monoclinic BaSn2O2(OH)2 (No. 11); r2SCAN and r2SCAN+rVV10; electronic permittivity: 4.34; ionic permittivity: 5.80; refractive index: 2.08; birefringence: 0.255; reflectance below the gap: 0.124; electronic polarisability: 18.4 Å³ per formula unit
orthorhombic BaEr2S4 (No. 62); r²SCAN; electronic permittivity: 5.49; ionic permittivity: 8.79; refractive index: 2.34; birefringence: 0.065; reflectance below the gap: 0.161; electronic polarisability: 25.2 Å³ per formula unit
monoclinic Fe2V2O7 (No. 12); HSE06; electronic permittivity: 5.42; refractive index: 2.33; birefringence: 0.125; reflectance below the gap: 0.159; electronic polarisability: 19.2 Å³ per formula unit
TbPtSb (F-43m); r²SCAN; electronic permittivity: 17.9; ionic permittivity: 1.41; refractive index: 4.23; birefringence: 0.000; reflectance below the gap: 0.381; electronic polarisability: 14.5 Å³ per formula unit
MnO(OH) (Pnma); r2SCAN+U and HSE06; electronic permittivity: 4.28; ionic permittivity: 4.91; refractive index: 2.07; birefringence: 0.405; reflectance below the gap: 0.121; electronic polarisability: 4.41 Å³ per formula unit [experimental value: MnO(OH) (manganite, P21/c): refractive index = 2.24 (at 589 nm, anisotropic crystal), size of the birefringence = 0.29 (single crystal, at 589 nm)]
AgGaSnSe4 (I-4); HSE06; electronic permittivity: 7.00; refractive index: 2.65; birefringence: 0.039; reflectance below the gap: 0.204; electronic polarisability: 29.5 Å³ per formula unit
hexagonal La3MnGaS7 (No. 173); r2SCAN and HSE06; electronic permittivity: 6.26; ionic permittivity: 12.4; refractive index: 2.50; birefringence: 0.019; reflectance below the gap: 0.184; electronic polarisability: 42.1 Å³ per formula unit
Ba2VN3 (Cmce); HSE06; electronic permittivity: 6.00; refractive index: 2.45; birefringence: 0.114; reflectance below the gap: 0.177; electronic polarisability: 16.5 Å³ per formula unit
monoclinic Ga4NbO8 (No. 12); r2SCAN and PBEsol+U; electronic permittivity: 4.47; ionic permittivity: 9.15; refractive index: 2.11; birefringence: 0.221; reflectance below the gap: 0.128; electronic polarisability: 19.1 Å³ per formula unit
monoclinic Y3PO3 (No. 12); HSE06; electronic permittivity: 5.94; refractive index: 2.44; birefringence: 0.412; reflectance below the gap: 0.175; electronic polarisability: 17.8 Å³ per formula unit
rhombohedral TiSn(BO3)2 (No. 148); r²SCAN (remark: has imaginary modes); electronic permittivity: 5.33; refractive index: 2.31; birefringence: 0.055; reflectance below the gap: 0.157; electronic polarisability: 15.7 Å³ per formula unit; highest polar longitudinal frequency: 1351 cm-1
tetragonal BaGa2Se4 (No. 97); r2SCAN and r2SCAN+rVV10; electronic permittivity: 5.56; ionic permittivity: 4.03; refractive index: 2.36; birefringence: 0.269; reflectance below the gap: 0.164; electronic polarisability: 28.7 Å³ per formula unit